Computed values

crystal	space group	case	theory	remark	result
amorphous Al3O3N	-	reaction Al-N + H2O → Al-OH + H-N of one molecule with one Al-N bond, at one 1.87 Å bond picked for a low transition state, with the attacked Al bonded to 2 O and 2 N, and the leaving N to 4 Al at angles of 82°, 110° and 156° to the bond	r²SCAN+rVV10	a learned potential made the glass; other bonds change too	zero-point correction to the energy of the molecule beside the bond before it reacts (relative to the free gas and the empty glass) 0.13 eV; zero-point correction to the reaction energy (from the free gas and the empty glass) 0.14 eV
N_Se in free-standing puckered monolayer SnSe	-	-	HSE	one charge is never the lowest in HSE06 (negative U); such values missed their lab check	transition level above valence band (+1/0) 0.42 eV; transition level below conduction band (+1/0) 1.18 eV; transition level relative to the vacuum level (+1/0) -4.36 eV; transition level above valence band (0/-1) 0.33 eV; transition level below conduction band (0/-1) 1.27 eV; transition level relative to the vacuum level (0/-1) -4.45 eV
alpha-Al2O3	-	As_O, ground-state structure at each charge state q	HSE	not checked against measurements	transition level above valence band (+1/0) 3.84 eV; pressure coefficient of the transition level's height above the valence band (+1/0) 1 meV/GPa; pressure coefficient of the transition level's depth below the conduction band (+1/0) 50 meV/GPa
clean TiN(100)	-	tetrakis(dimethylamido)zirconium adsorbed on a full inhibitor layer of acetic acid (bound by AcOH → C2H3O2* + ½ H2; 5.6 per nm²), less one molecule per cell,, cell footprint 1.78 nm², gas pressure set to 10 Pa	transition-state theory on optB88-vdW//r²SCAN+rVV10	not checked against measurements; its electronic state is in doubt; with estimated vibrations	log10 of the equilibrium fractional coverage by the intact molecule, ignoring reactions (250 °C) -2.2
amorphous In-Ga-Zn-O (In:Ga:Zn = 3:1:1)	-	O atom (neighbours Zn at 1.90 Å (which has 4 O), Zn at 1.91 Å (5 O), In at 2.01 Å (4 O); 1.8 Å from the defect) at an O vacancy holding one H (charge -1; as H on metal; the missing O was bonded to 2 In and 2 Zn; nearest metals Ga at 1.6 Å, In at 1.6 Å, Zn at 2.1 Å, Ga at 3.2 Å and Zn at 3.4 Å)	r²SCAN	such values missed their lab check; a learned potential made the glass; it may ionize in a larger cell; metals trap two of the electrons, and in HSE06 such forms are almost never as stable as charge +1	quadrupole coupling C_Q of ¹⁷O 5.26 MHz; field-gradient asymmetry η 0.15
BN	F-43m, cubic	pure shear stress on the (111) plane in the [11-2] direction	r²SCAN	-	volume change (at 21% shear strain) 0.5 %; volume change (at 24.5% shear strain) 0.7 %; volume change (at 28% shear strain) 0.9 %; volume change (at 30.6% shear strain) 1.0 %; volume change (at 31.5% shear strain) 1.2 %; volume change (at 32.4% shear strain) 1.6 %
reaction [TaO(OH)4(H2O)]⁻ + C2H4O2 ⇌ [Ta(C2H3O2)(OH)5]⁻ + H2O in aqueous solution	-	ligand, in any protonation state: acetate	PBE0-D3(BJ)/SMD//B3LYP-D4 with no outer waters	not checked against measurements, and ωB97M-V/SMD's mean absolute error on binding constants is 8.1 log units	log10 of the equilibrium constant at 25 °C 4.5
SiI3N(C(CH3)(NCH3))(CH3) adsorbed on Si-terminated IrSi(011) (axes b < a < c)	-	-	optB88-vdW//rev-vdW-DF2	the same calculation in rev-vdW-DF2 missed its lab check on binding energies; a lower, chelated state may have been missed	harmonic free energy of adsorption at 10 Pa (200 °C) 0.03 eV; harmonic free energy of adsorption at 10 Pa (300 °C) 0.37 eV; harmonic free energy of adsorption at 10 Pa (400 °C) 0.70 eV
polar orthorhombic (Pca21) ZrO2 with Ce on 3.12% of the cation sites	-	stress-free, one quasi-random Zr31CeO64 cell, uniform polarization reversal through the tetragonal structure	HSE06 on r²SCAN+rVV10 geometries	-	computed band gap (at the transition state) 4.2 eV
wurtzite GaN	-	Cr_Ga, defect charge 0, electron spin 3/2, point symmetry ~C1	PBEsol on HSE06 geometries	-	net spin on all the Cr atoms 2.59 electrons; net spin on all the Ga atoms 0.20 electrons; net spin on all the N atoms 0.20 electrons
F_Co in CoSi(100) (Co/Si-terminated, site depth 3.0 Å)	-	fluorine relaxes away from the ideal site	r²SCAN+rVV10 on rescaled rev-vdW-DF2 geometries	the same calculation in rev-vdW-DF2 missed its lab check on pure metals; the slab may have a lower magnetic state; the clean slab may be magnetic	substitution energy (F taken from gaseous HF minus ½ H2, Co returned to ferromagnetic solid Co) 3.15 eV
Si in place of one Ru atom 0.3 Å below the Ru(10-11) surface	-	-	r²SCAN+rVV10 on rescaled rev-vdW-DF2 geometries	the same calculation in rev-vdW-DF2 missed its lab check on pure metals	substitution energy (Si taken from solid Si, Ru returned to solid Ru) -1.70 eV; segregation energy (from the like site 4.4 Å deep, negative if this site is favored) -1.27 eV
the gas-phase dissociation Si(OH)2(OEt)2 → Si(OH)2(OEt) + OEt	-	-	ωB97M-V//ωB97X-D3(BJ)	not checked against measurements; a structure keeps a stray imaginary mode	bond dissociation energy at 0 K 5.32 eV
CH3C(CH2)OH on Co(0001)	-	-	detailed balance with unit sticking on r²SCAN+rVV10//rev-vdW-DF2	the same calculation in rev-vdW-DF2 missed its lab check on binding energies	log10 of the desorption rate constant in s⁻¹ (200 °C) 4.1; log10 of the desorption rate constant in s⁻¹ (300 °C) 6.5; log10 of the desorption rate constant in s⁻¹ (400 °C) 8.2
Ba2PdP3	P21/c, monoclinic	r²SCAN geometry, a < b < c setting	r²SCAN+SOC + Boltzmann transport with a constant mean free path	the same calculation in r2SCAN missed its lab check; without dispersion, so weakly bound layers or chains may lie too far apart; a component's sign depends on the scattering that is assumed; so anisotropic that a polycrystal's value can lie far from the mean	ordinary weak-field Hall coefficient at 295 K (negative if electron-like) (averaged over directions) 1.24 ×10⁻¹⁰ m³/C
gas-phase reaction SnMe3(OtBu) → SnMe3(OH) + Me2C=CH2	-	-	transition-state theory on r²SCAN-D4//PBE0-D3(BJ)	not checked against measurements	log10 of the high-pressure rate constant in s⁻¹ (200 °C) -11.5; log10 of the high-pressure rate constant in s⁻¹ (300 °C) -7.1; log10 of the high-pressure rate constant in s⁻¹ (400 °C) -4.0